DFT results

compound, symmetry, theory, average distance from Ba to its 9 nearest neighbors [angstrom], average distance from Sr to its 9 nearest neighbors [angstrom]
ordered Ba0.25Sr0.75Pb, "Cm, #8", DFT (PBE), 3.762, 3.726
Ba2Sr2Mg2P3Cl3, "Cm, #8", DFT (PBEsol), 3.388, 3.317